Calculated properties

crystal; symmetry; method; negative of the reaction energy with ice [eV per molecule]
thortveitite-type YPS; -; r²SCAN; 0.00
NbVO₅; P4/n; r²SCAN; 0.00
rhombohedral lanthanum aluminium oxide; -; r²SCAN; 0.12